Simulation summary

amorphous Ga-Zn oxide (Ga:Zn = 1:1), Zn atom (bonded to 4 O; 2.42 Å from the defect) at an O vacancy with one H 2.2 Å away (charge -1; as H on metal; the missing O was bonded to 1 Ga and 3 Zn; the metals nearest to the vacant site are Ga at 1.5 Å, Zn at 1.7 Å, Zn at 1.8 Å, Zn at 2.0 Å and Ga at 3.3 Å) by LAK on r²SCAN geometries (remark: such values missed their lab check; a learned potential made the glass; metals trap two of the electrons) → QCC C_Q for Zn-67 20.7 MHz
amorphous Ga-Zn oxide (Ga:Zn = 1:5), Zn atom (bonded to 5 O; to 4 O without the defect; 2.56 Å from the defect) at an O vacancy holding two H (charge +2; as one H on metal and a hydroxyl; the missing O was bonded to 4 Zn; nearest metals Zn at 1.9 Å, Zn at 2.0 Å, Zn at 2.4 Å, Zn at 2.7 Å and Zn at 3.5 Å) by HSE06 on r²SCAN geometries (remark: such values missed their lab check; a learned potential made the glass) → QCC C_Q for Zn-67 -24.8 MHz
gallium zinc oxide (amorphous, 1 Ga per 2 Zn), Zn atom (bonded to 4 O at 1.92 to 2.21 Å), melt-quench model no. 3, without defects by HSE06 on r²SCAN geometries (remark: such values missed their lab check; a learned potential made the glass) → QCC C_Q for Zn-67 28.0 MHz
indium zinc oxide (amorphous, 1 In per 3 Zn), Zn atom (bonded to 4 O; 3.39 Å from the defect) at interstitial H (charge +1; as a hydroxyl; nearest metals Zn at 2.3 Å, Zn at 2.5 Å, Zn at 2.5 Å, Zn at 2.5 Å and In at 2.6 Å) by HSE06 on r²SCAN geometries (remark: such values missed their lab check; a learned potential made the glass) → QCC C_Q for Zn-67 15.1 MHz
amorphous In-Zn oxide (In:Zn = 1:2), Zn atom (bonded to 4 O; 3.93 Å from the defect) at interstitial H (charge +1; as a hydroxyl; nearest metals Zn at 2.4 Å, Zn at 2.5 Å, Zn at 2.6 Å, In at 2.7 Å and Zn at 3.0 Å) by HSE06 on r²SCAN geometries (remark: such values missed their lab check; a learned potential made the glass) → QCC C_Q for Zn-67 24.5 MHz
indium zinc oxide (amorphous, 2 In per 1 Zn), Zn atom (bonded to 4 O at 1.86 to 2.11 Å), melt-quench model no. 6, without defects by r²SCAN (remark: such values missed their lab check; a learned potential made the glass) → QCC C_Q for Zn-67 -35.9 MHz, asymmetry parameter of the nuclear quadrupole interaction 0.35
indium zinc oxide (amorphous, 1 In per 5 Zn), Zn atom (bonded to 3 O and 1 H; to 4 O without the defect; 1.97 Å from the defect) at an O vacancy holding one H (charge +1; as H on metal; the missing O was bonded to 4 Zn; nearest metals Zn at 1.9 Å, Zn at 2.0 Å, Zn at 2.0 Å, Zn at 2.6 Å and In at 3.0 Å) by HSE06 on r²SCAN geometries (remark: such values missed their lab check; a learned potential made the glass) → QCC C_Q for Zn-67 35.8 MHz
amorphous In-Ga-Zn-O (In:Ga:Zn = 3:1:1), Zn atom (bonded to 4 O at 1.92 to 1.97 Å), melt-quench model no. 5, without defects by HSE06 on r²SCAN geometries (remark: such values missed their lab check; a learned potential made the glass; the sign means little, as η is near 1) → QCC C_Q for Zn-67 -8.0 MHz
amorphous In-Ga-Zn-O (In:Ga:Zn = 2:1:3), Zn atom (bonded to 3 O and 1 H; to 4 O without the defect; 1.51 Å from the defect) at an O vacancy holding one H (charge -1; as H on metal; the missing O was bonded to 2 In and 2 Zn; nearest metals Zn at 1.5 Å, In at 1.7 Å, Zn at 2.1 Å, In at 2.5 Å and In at 3.5 Å) by LAK on r²SCAN geometries (remark: such values missed their lab check; a learned potential made the glass; it may ionize in a larger cell; metals trap two of the electrons, and in HSE06 such forms are almost never as stable as charge +1) → QCC C_Q for Zn-67 25.8 MHz